First-principles data

zinc metaborate (ZnB2O4) (space group I-4, #82); PBE; mass density: 4.19 g cm⁻³; energy of cohesion: 5.83 eV atom⁻¹; vs expt.: ZnB2O4 (phase not stated): density 4.2 g/cm³ (single crystal)
Fe2HfBr10 (space group C2/m); r²SCAN+rVV10; volume: 28.6 Å3/atom
BaCa6 (space group I4/mmm, #139); r2SCAN; volume: 46.4 Å3/atom
Cs2Cu2Cl5 (space group P4/mmm); r²SCAN+rVV10; maximum local moment m_max: 0.37 Bohr magnetons; magnetic polarization J: 0.00 T; Fermi-level spin polarization magnitude: 0.0 %; magnetic energy difference ΔE = E_other − E_FM (lowest-energy other order): -13 meV per magnetic atom
zinc disulfide (ZnS2) (space group P-421m, #113); r²SCAN+rVV10; mass density: 3.58 g cm⁻³; energy of cohesion: 3.12 eV atom⁻¹
K2BeGe3 (space group Imm2); r²SCAN+rVV10; volume: 25.3 Å3/atom
BaInLiSb2 (space group I-4m2, #119), start: r²SCAN; GW (G0W0@r²SCAN); calculated band gap: 0.60 eV
Li2SrEuBi2 (space group P-3m1); r2SCAN; modulus of rigidity (G): 27.7 GPa; elastic modulus (E): 65 GPa